Computed values

TiSnS<sub>4</sub> in I-4, tetragonal
functional: PET-OMat-S (machine-learned potential)
bulk modulus: 10 GPa

ordered BeCd<sub>0.5</sub>Zn<sub>0.5</sub>O<sub>2</sub> in P3m1, trigonal
functional: GGA-PBEsol
bulk modulus: 146 GPa

Y2Au2In in Cmmm
functional: GGA-PBEsol
bulk modulus: 79 GPa

La<sub>3</sub>Cd<sub>2</sub> in I4/mmm, tetragonal
functional: GGA-PBEsol
bulk modulus: 32 GPa

Na<sub>3</sub>TaS<sub>2</sub>Se<sub>2</sub> in Fmm2, orthorhombic
functional: PET-OMAD-S (machine-learned potential)
bulk modulus: 24 GPa

hcp strontium
functional: GGA-PBEsol
bulk modulus: 12 GPa
lab value: Sr (Fm-3m): bulk modulus = 12.2 GPa (compressibility)

CsK4CuO2S in P4/mmm
functional: GGA-PBEsol
bulk modulus: 27 GPa

Sc<sub>4</sub>AsS<sub>4</sub> in I4/m, tetragonal
functional: GGA-PBEsol
bulk modulus: 80 GPa

Au2In2Se3S in Pm
functional: rVV10
bulk modulus: 25 GPa

YSO in Cmce, orthorhombic
functional: GGA-PBEsol
bulk modulus: 111 GPa

MgTaCu4 in F-43m
functional: SevenNet-l3i5 (machine-learned potential)
bulk modulus: 133 GPa

Sn2GeSi in P3m1
functional: PET-OMat-S (machine-learned potential)
bulk modulus: 47 GPa

LuWN<sub>3</sub> in R3c, rhombohedral
functional: GGA-PBEsol
bulk modulus: 193 GPa

Na<sub>3</sub>Ag<sub>3</sub>Sb<sub>2</sub> in R-3m, rhombohedral
functional: MACE-MPA-0 (machine-learned potential)
bulk modulus: 29 GPa

Nb<sub>2</sub>CrFe in Fm-3m, cubic
functional: HSE
bulk modulus: 230 GPa

Ag<sub>2</sub>CuIn in P4/mmm, tetragonal
functional: PET-OMat-S (machine-learned potential)
bulk modulus: 89 GPa

Rb<sub>2</sub>AuI in Fm-3m, cubic
functional: SevenNet-l3i5 (machine-learned potential)
bulk modulus: 14 GPa

Ti<sub>3</sub>Ta<sub>3</sub>C<sub>4</sub>N<sub>2</sub> in P4mm, tetragonal
functional: PET-OMAD-S (machine-learned potential)
bulk modulus: 281 GPa

Al<sub>4</sub>N<sub>3</sub>P in Pm, monoclinic
functional: PET-OMat-S (machine-learned potential)
bulk modulus: 145 GPa

BaMnAs in P4/nmm, tetragonal
functional: GGA-PBEsol
bulk modulus: 31 GPa

ordered ZnS<sub>0.2</sub>Te<sub>0.8</sub> in I-4, tetragonal
functional: DFT-LDA
bulk modulus: 60 GPa

BaSr<sub>2</sub>InO in P4/mmm, tetragonal
functional: GGA-PBEsol
bulk modulus: 40 GPa

YHCl2 in P63/mmc
functional: optB88-vdW
bulk modulus: 33 GPa

SnSi<sub>5</sub>C<sub>6</sub> in P3m1, trigonal
functional: PET-OMat-S (machine-learned potential)
bulk modulus: 183 GPa

Sc<sub>2</sub>HfCu in P4/mmm, tetragonal
functional: GGA-PBEsol
bulk modulus: 87 GPa

SrPd<sub>2</sub>Sn<sub>2</sub> in C2/m, monoclinic
functional: MACE-MPA-0 (machine-learned potential)
bulk modulus: 55 GPa

CoSc<sub>3</sub>N in Pm-3m, cubic
functional: HSE
bulk modulus: 113 GPa

ordered Sc<sub>0.5</sub>In<sub>0.5</sub>N in P-4m2, tetragonal
functional: GGA-PBEsol
bulk modulus: 141 GPa

In<sub>4</sub>BNP<sub>4</sub> in Cm, monoclinic
functional: PET-OMAD-S (machine-learned potential)
bulk modulus: 81 GPa

Hf<sub>2</sub>IrAl<sub>3</sub> in R-3m, rhombohedral
functional: GGA-PBEsol
bulk modulus: 162 GPa

CaGeTe<sub>2</sub> in P4/mmm, tetragonal
functional: PET-MAD-S 1.6 (machine-learned potential)
bulk modulus: 45 GPa

La2RhSe in P4/mmm
functional: HSE
bulk modulus: 71 GPa